Calculations on Si: silicon with 1 As and 1 Sb added, and 3 Si removed, in charge state −1, structure 33726e with PBEsol yield a ΔE vs. initial structure of 0.23 eV.